compound	system	method	remark	lower limit of log10 of the uptake-rate ratio Ru(0001)/HfO2 at 150 °C	lower limit of log10 of the uptake-rate ratio Ru(0001)/HfO2 at 250 °C	log10(uptake rate on Ru(0001) / uptake rate on HfO2) at 150 °C, upper limit	log10(uptake rate on Ru(0001) / uptake rate on HfO2) at 250 °C, upper limit
clean Ru(0001) vs. amorphous HfO2 with 6.7 OH/nm²	initial uptake of tetrakis(dimethylamido)hafnium after the inhibitor butylphosphonic acid (100 Pa; a layer with a one-molecule gap in each cell wherever it stays), precursor at 10 Pa	transition-state theory on r2SCAN+rVV10 (no better than guessing on published processes)	this method missed its lab check on sticking probabilities; first steps on ideal surfaces, not a film's selectivity; one patch of a glass that a learned potential made; the limits are for a further step that takes 1 s or no time; this approach missed its lab check on selectivity; uptake on HfO2 may be too high; uptake on Ru(0001) may be too low	-49.7	-41.3	-16.9	-14.8